Calculated properties

When TiSn$_{2}$HfS$_{8}$ (C2/m, No. 12) ((001)-plane biaxial strain: +3.6%) is calculated with optPBE-vdW, the energy relative to the unstrained cell is 15.19 meV/atom and the mean in-plane stress, positive in tension is 2.842 GPa.